First-principles data

Compound  Symmetry  Theory  Result
Ca2Fe2CP2  C2/m  r2SCAN  ħω_p 0.82 eV; rms electron group velocity at E_F 1.47 ×10⁵ m/s; λ × ρ_0 124 ×10⁻¹⁶ Ω m²; lowest free-carrier plasma energy 0.46 eV; max. plasma freq. 1.03 eV; product of bulk resistivity and mean free path (ρ_0λ) along the optimal axis 84.5 ×10⁻¹⁶ Ω m²
CrCaO2I  C2/m  HSE06  theoretical E_g^dir 3.53 eV; theoretical band gap with SOC 3.49 eV
PtBaGe2Si  I4mm  r2SCAN  ⟨q_Bader⟩(Ba) 1.26 e; ⟨q_Bader⟩(Pt) -1.19 e; ⟨q_Bader⟩(Ge) -0.01 e; ⟨q_Bader⟩(Si) -0.05 e
TaP4  C2/c  r2SCAN  ⟨q_Bader⟩(Ta) 1.42 e; ⟨q_Bader⟩(P) -0.35 e